Simulation summary

RPBE on rescaled r2SCAN geometries predicts that a freestanding nanowire (growth direction [110], diameter 0.8 nm) of intermetallic OsAl [Pm-3m] (16 atoms per unit cell, composition Al8Os8) (remark: not checked against measurements; partly reconstructed from the ideal cut) has an energy ΔE above the bulk crystalline phase (T = 0 K) of 1.029 eV/atom and a surface excess energy based on nominal area at 0 K of 2.41 J/m2.
r²SCAN gives a free-standing 0.79 nm diameter [100] nanowire of RhSi [Pnma] (20 atoms per repeat, as Rh10Si10) (remark: not checked against measurements; partly reconstructed from the ideal cut) an energy ΔE above the bulk crystalline phase (T = 0 K) of 0.903 eV/atom and a surface excess energy based on nominal area at 0 K of 2.10 J/m2.